At the r²SCAN level, the O 1s core level of clinopyroxene O3SiZn (reference: IrO2, in space group 136) shows a binding energy with respect to the top of the valence band of 529.20 eV, a XPS binding energy shift of -0.80 eV, a ΔBE (initial-state contribution) of -3.39 eV and a screening correction to the initial-state core-level shift of 2.60 eV.
At the HSE06 level, the O 1s core level of Bi3CuO6 [P2/m] shows a binding energy with respect to the top of the valence band of 526.86 eV.
According to HSE06, the Nb 3d5/2 core level of CuNbN2 [R-3m] has a binding energy with respect to the top of the valence band of 203.68 eV.
At the HSE06 level, the N 1s core level of Ca2PO3N [Pnma] shows a binding energy with respect to the top of the valence band of 393.97 eV.
At the HSE06 level, the O 1s core level of ordered Ge0.75Si0.25O2 [#154] shows a binding energy with respect to the top of the valence band of 527.30 eV.
According to r²SCAN, the Hf 4f core level of B6HfO18Sr7 [#148] (reference: hafnium, in space group 194) has a binding energy with respect to the top of the valence band of 14.81 eV, a XPS binding energy shift of 0.61 eV, a ΔBE (initial-state contribution) of -1.70 eV and a screening correction to the initial-state core-level shift of 2.31 eV.
According to r²SCAN, the S 2p core level of Be2S3Zn [#43] (reference: 2H-TaS2, in space group 194) has a binding energy with respect to the top of the valence band of 160.97 eV, a XPS binding energy shift of 0.16 eV, a ΔBE (initial-state contribution) of -0.89 eV and a screening correction to the initial-state core-level shift of 1.05 eV.
At the HSE06 level, the Sn 3d5/2 core level of alpha-SSn [#62] shows a binding energy with respect to the top of the valence band of 482.90 eV.